DFT results

When MgO in Fm-3m (under uniaxial tension along [110], all other stress components relaxed) is calculated with r2SCAN, the Young's modulus E in the linear elastic regime is 337 GPa.
When HfO2 in P21/c (baddeleyite structure, axes a < b < c, β = 100°, in tension along [10-1], other stresses relaxed) is calculated with r2SCAN, the Young's modulus E in the linear elastic regime is 162 GPa.
When Ir in Fm-3m (under uniaxial tension along [210], all other stress components relaxed) is calculated with r2SCAN, the Young's modulus E in the linear elastic regime is 564 GPa.